orthorhombic Ir₂Se₂BrCl (Pmm2) / r²SCAN+rVV10 / closest Ir–Se contact distance 2.43 angstrom / closest Ir–Cl contact distance 2.44 angstrom / closest Ir–Br contact distance 2.54 angstrom
monoclinic Ag₃F (P2₁/m) / r2SCAN meta-GGA / closest Ag–F contact distance 2.42 angstrom
tetragonal SrMg₂Pd₂ (I4/mmm) / r2SCAN meta-GGA / closest Mg–Pd contact distance 2.61 angstrom / closest Sr–Pd contact distance 3.38 angstrom
tetragonal ScHf₂InN (P4/mmm) / r2SCAN meta-GGA / closest Hf–N contact distance 2.21 angstrom / closest Sc–N contact distance 2.25 angstrom / closest Sc–In contact distance 3.13 angstrom
tetragonal YHfPt₆ (P4/mmm) / r2SCAN meta-GGA / closest Hf–Pt contact distance 2.81 angstrom / distance between nearest platinum atoms 2.81 angstrom / closest Y–Pt contact distance 2.86 angstrom
Ba2Zn3Ga5 (Ibam) / r2SCAN meta-GGA / closest Zn–Ga contact distance 2.63 angstrom / distance between nearest gallium atoms 2.64 angstrom / closest Ba–Ga contact distance 3.43 angstrom
VCo2Pt3 (Cmmm) / r2SCAN meta-GGA / distance between nearest cobalt atoms 2.61 angstrom / closest V–Co contact distance 2.64 angstrom / closest Co–Pt contact distance 2.65 angstrom
orthorhombic Y₂MgPt₂ (Immm) / r2SCAN meta-GGA / closest Mg–Pt contact distance 2.71 angstrom / closest Y–Pt contact distance 2.93 angstrom
monoclinic Ni₃AlSi (C2/m) / r2SCAN meta-GGA / closest Ni–Si contact distance 2.28 angstrom / closest Ni–Al contact distance 2.44 angstrom / distance between nearest nickel atoms 2.45 angstrom
monoclinic Cs₂Ni₂US₄ (C2/m) / r2SCAN meta-GGA / closest Ni–S contact distance 2.29 angstrom / closest U–S contact distance 2.69 angstrom / closest Cs–S contact distance 3.44 angstrom
orthorhombic Rb₂KCaBr₅ (Immm) / r²SCAN+rVV10 / closest Ca–Br contact distance 2.72 angstrom / closest Rb–Br contact distance 3.36 angstrom / closest K–Br contact distance 3.92 angstrom
monoclinic LiClO₄·H₂O (C2/c) / r2SCAN meta-GGA / closest H–O contact distance 0.97 angstrom / closest Cl–O contact distance 1.44 angstrom / closest Li–O contact distance 2.06 angstrom
monoclinic La₆Mg₂Ag (C2/m) / r2SCAN meta-GGA / closest Mg–Ag contact distance 2.79 angstrom / closest La–Ag contact distance 3.35 angstrom / closest La–Mg contact distance 3.46 angstrom
tetragonal HfIr₃Al₂ (P4/mmm) / r2SCAN meta-GGA / closest Ir–Al contact distance 2.59 angstrom / closest Hf–Ir contact distance 2.85 angstrom
monoclinic MnNi₅ (Cm) / r2SCAN meta-GGA / distance between nearest nickel atoms 2.46 angstrom / closest Mn–Ni contact distance 2.48 angstrom
monoclinic Ni₄GaAl (C2/m) / r2SCAN meta-GGA / closest Ni–Al contact distance 2.47 angstrom / closest Ni–Ga contact distance 2.47 angstrom
orthorhombic YRhSn₂ (Cmcm) / r2SCAN meta-GGA / closest Rh–Sn contact distance 2.74 angstrom / closest Y–Rh contact distance 2.95 angstrom
Ag2Au3Ga (C2/c) / r2SCAN meta-GGA / closest Au–Ga contact distance 2.55 angstrom / distance between nearest silver atoms 2.82 angstrom
La4RuGa (C2/c) / r2SCAN meta-GGA / closest La–Ru contact distance 2.78 angstrom / closest La–Ga contact distance 3.17 angstrom
tetragonal CoNi₉Rh₂ (P4/mmm) / r2SCAN meta-GGA / closest Co–Ni contact distance 2.45 angstrom / distance between nearest nickel atoms 2.45 angstrom / closest Ni–Rh contact distance 2.53 angstrom
La2IrAgZn (P21/m) / r2SCAN meta-GGA / closest Ir–Zn contact distance 2.54 angstrom / closest Ag–Zn contact distance 2.70 angstrom / closest La–Ir contact distance 2.87 angstrom
orthorhombic NaCuPtO₄ (Imma) / r2SCAN meta-GGA / closest Cu–O contact distance 2.01 angstrom / closest Pt–O contact distance 2.02 angstrom / closest Na–O contact distance 2.17 angstrom
monoclinic La₈Co₄Ag (C2/m) / r2SCAN meta-GGA / closest La–Co contact distance 2.34 angstrom / closest Co–Ag contact distance 2.78 angstrom
tetragonal Sr₂AgZn₃Ge₄ (P4̄m2) / r2SCAN meta-GGA / closest Zn–Ge contact distance 2.48 angstrom / closest Ag–Ge contact distance 2.64 angstrom / closest Sr–Ge contact distance 3.33 angstrom
Zr3CTe3 (P21/m) / r2SCAN meta-GGA / closest Zr–C contact distance 2.29 angstrom / closest Zr–Te contact distance 2.83 angstrom
triclinic C₁₄H₁₆N₂O₂S (P1̄) / r²SCAN+rVV10 / closest H–N contact distance 1.02 angstrom / closest C–H contact distance 1.08 angstrom / closest C–O contact distance 1.23 angstrom / closest C–N contact distance 1.33 angstrom / distance between nearest carbon atoms 1.36 angstrom / closest C–S contact distance 1.68 angstrom
orthorhombic Sr₁₀Al₄Si₆O (Immm) / r2SCAN meta-GGA / closest Sr–O contact distance 2.41 angstrom / closest Al–Si contact distance 2.45 angstrom / closest Sr–Si contact distance 3.24 angstrom / closest Sr–Al contact distance 3.31 angstrom
rhombohedral K₃Pu₃SbSe₈ (R3̄m) / r²SCAN+rVV10 / closest Sb–Se contact distance 2.87 angstrom / closest Pu–Se contact distance 2.88 angstrom / closest K–Se contact distance 3.28 angstrom
cubic Fr₂NaTbI₆ (Fm3̄m) / r²SCAN+rVV10 / closest Tb–I contact distance 3.00 angstrom / closest Na–I contact distance 3.07 angstrom / closest Fr–I contact distance 4.29 angstrom
Pd2O3 (C2/m) / r2SCAN meta-GGA / closest Pd–O contact distance 1.95 angstrom
tetragonal Bi₂PoO₄Se (P4/mmm) / r2SCAN meta-GGA / closest Bi–O contact distance 2.32 angstrom / closest Po–O contact distance 2.36 angstrom / closest Bi–Se contact distance 3.29 angstrom
La2InBi4 (P-4m2) / r²SCAN+rVV10 / closest In–Bi contact distance 2.97 angstrom / distance between nearest bismuth atoms 3.25 angstrom / closest La–Bi contact distance 3.40 angstrom